DFT results

Formula & Symmetry & Case & Functional & Result \\
\hline
cubic Y₂O₃ & #206 & defect pair of Al substituting for Y and N substituting for O, charge -1, on the Y site with 6 O at 2.25 to 2.33 Å & DFT (r2SCAN) & Bader partial charge q on one yttrium atom lying 3.0 Å from the defect center 2.15 e; Bader partial charge q on one yttrium atom lying 3.6 Å from the defect center 2.19 e; O Bader charge (mean of 2 atoms, 3.6 Å from defect centre) -1.47 e; Bader partial charge q on one oxygen atom lying 3.8 Å from the defect center -1.47 e; Bader partial charge q on one yttrium atom lying 3.8 Å from the defect center 2.19 e; Bader partial charge q on one yttrium atom lying 3.9 Å from the defect center 2.20 e \\
HfZrO₄ & #7 & defect pair of Y substituting for Hf and Y substituting for Zr, polar orthorhombic phase, Hf and Zr in alternate (001) planes, charge 0, atom: Y with 8 O at 2.15 to 3.03 Å, part of the defect & DFT (r2SCAN) & QTAIM atomic charge of Y in the ground state 2.24 e \\